DFT results

1. Ba2F2BrCl (P4mm, tetragonal), selenium substituting for chlorine, substituted fraction x = 1/4: PBE total magnetic moment per cell 0.998 Bohr magnetons, highest spin moment of any atom 0.483 Bohr magnetons